Computed values

Formula  Space group  Case  Theory  Result  experiment
hexagonal GaPd₂Mg  P6₃/mmc  -  r²SCAN  volume 16.5 Å³/atom  -
monoclinic V₂LiSbOF₁₄  Cc  -  r2SCAN+U+rVV10  volume 12.4 Å³/atom  -
Lu2AcS4  Cmcm  (130) surface  r²SCAN  work function 2.21 eV  -
monoclinic ordered Hg₀.₅Cd₀.₅Te₀.₂S₀.₈  P2₁  neutral point defect V_Cd, Cd-rich  r2SCAN+rVV10  formation energy 3.13 eV  -
CdZnBe3S5  P21  -  HSEsol  calculated least direct gap 4.38 eV; density 3.61 g/cm³; energy above competing phases 34 meV/atom  -
orthorhombic W₂Ta₁₄CsSi₁₆N₄₀  Amm2  -  r²SCAN  formation energy -1.23 eV/atom  -
orthorhombic In₂Zn₁₆O₁₉  Immm  -  r²SCAN  volume 11.6 Å³/atom  -
LiCu  Pm-3m  -  r²SCAN  density 4.73 g/cm³; energy above competing phases 126 meV/atom; cohesive energy 2.64 eV/atom; states at Fermi level 0.29 per eV per atom  -
monoclinic AlFeNa₂O₄  Pc  -  r2SCAN+U  largest atomic moment 3.80 μB; magnetisation 0.00 T; lead of parallel spins over the best other order -1 meV per magnetic atom  -
triclinic NbTi₇Mg₃₁CuN₃₂  P1  -  r2SCANh  calculated band gap 2.11 eV  -
trigonal Cu₂Te  P-3m1  -  DFT-LDA  formation energy 0.01 eV/atom  Cu2Te (phase not stated): formation enthalpy -0.145 eV/atom (298 K)
Ta3Al2C2  R-3m  -  r²SCAN  density 10.51 g/cm³; energy above competing phases 66 meV/atom; cohesive energy 7.13 eV/atom; states at Fermi level 0.33 per eV per atom  -